Si: the Si(001) surface with 3 N and 2 O added, structure fdc84d by PBEsol → energy referenced to the starting point -4.86 eV
HfO2: the (−111) surface of monoclinic HfO2 with 1 C, 1 O and 2 H added, structure 5c2868 by DFT (r2SCAN) → energy referenced to the starting point -1.55 eV